Calculated properties

[hybrid DFT (HSE06)] full-Heusler Ba2AuSb: ΔHf = -1.04 eV/atom
[r²SCAN+rVV10] Sc2PbC MAX phase: solar absorptance αs (flat surface) = 48 %, localized surface plasmon resonance quality factor −ε1/ε2 at 633 nm = 0.00, reflectivity at 633 nm = 54 %, T_vis (daylight, 10 nm thick film) = 31 %, difference in reflectivity between polarization directions at a wavelength of 633 nm = 20 points
[DFT (r2SCAN)] AlHf3N2 (space group P63/mmc): ΔHf = -1.41 eV/atom
[DFT (r2SCAN)] TaNi4 (space group I4/m, no. 87): cell volume per atom = 11.7 A^3/atom
[DFT (PBEsol)] SrNb2O5 (space group I41/amd): ΔHf = -2.82 eV/atom
[DFT (r2SCAN)] LuNiGe2 (space group Cmcm, no. 63): magnetic moment per atom = 0.00 μ_B/atom
[DFT (r2SCAN)] ZrSiTe (space group P4/nmm, no. 129): calculated band-gap energy = 0.00 eV
[hybrid DFT (HSE06)] beta-Rb2C2O4: magnetic moment per atom = 0.00 μ_B/atom
[r²SCAN+rVV10] β-TeI (space group C2/m): electron effective mass in the lightest direction = 0.17 m0, electron effective mass in the heaviest direction = 4.70 m0, conduction-band density of states effective mass = 0.62 m0, energy separation to the next conduction band at the CBM = 0.18 eV, minimum interband spacing to the next-higher band over near-edge electron states = 0.15 eV, hole effective mass in the lightest direction = 0.89 m0
[a learned potential, which relaxed it where DFT didn't] KPt2B2C (space group I4/mmm, no. 139): relaxed volume (MLIP only) = 13.14 A^3/atom, MLIP formation energy of the MLIP-relaxed structure = -0.009 eV/atom, energy above the convex hull after relaxation with a machine-learned potential alone = 237 meV/atom
[DFT (r2SCAN)] D023 HfAl3 (space group I4/mmm): electron–phonon coupling constant times mean square phonon energy in r2SCAN = 176 meV², logarithmic average phonon frequency ω_log = 23.0 meV
[DFT (r2SCAN)] ZrCuGe (space group P4/nmm, no. 129): ΔHf = -0.64 eV/atom
[DD-RSH-CAM with spin-orbit coupling] GaSeCl (space group Pnnm): calculated bandgap difference (lowest direct − fundamental, DD-RSH-CAM) = 0.00 eV
[hybrid DFT (HSE06)] Cs2LiScCl6 (space group Fm-3m): calculated smallest direct gap = 5.42 eV, density = 3.19 g cm⁻³, energy relative to competing phases = 11 meV/atom
[DFT (r2SCAN)] BaNbVO6 (space group Pc, no. 7): high-frequency dielectric constant = 4.89, lowest optical phonon frequency ω_opt(Γ) = 55 cm⁻¹, maximum zone-center phonon frequency with LO-TO splitting = 962 cm⁻¹, mean infrared-active phonon frequency = 90 cm⁻¹
[DFT (r2SCAN)] CaInGa (space group Pnma, no. 62): density = 5.16 g cm⁻³, energy of cohesion = 2.97 eV/atom, density of states at the Fermi level = 0.314 per eV per atom